{"compound": "Rh3Ir(1 1 1) surface", "space_group": "Pm-3m", "system": "thickness t = 6.6 Å", "method": "r2SCAN+SOC", "DOS within ~0.2 eV of E_F [states/eV per atom]": 1.567}
{"compound": "Ge3Te4(0 0 1) surface", "space_group": "C2/m", "system": "thickness t = 12.4 Å", "method": "HSE06", "DOS within ~0.2 eV of E_F [states/eV per atom]": 0.298}